Calculated properties

When a surface O atom (bonded to 3 Hf, and to Hf of the adsorbate; 1.5 Å below the adsorbate-free surface's top heavy atom) beside the adsorbed product of the step O-H* + O-Hf(NMe2)3* → (O)2Hf(NMe2)2* + HNMe2 (earlier: Hf(NMe2)4 binds at O-H and loses NMe2 as HNMe2) on hydroxylated monoclinic HfO2(-111), with 2.3 terminal OH and 2.3 bridging OH per nm² (coverage 0.76 per nm²) is calculated with PBEsol ΔSCF on r²SCAN+rVV10 geometries (remark: its lab check passed, but had no case like this; the product may have lower forms), the BE(O 1s) relative to E_vac of the surface prior to adsorption (single-line experimental calibration) is 535.45 eV and the O 1s BE shift from the substrate signal is 0.10 eV.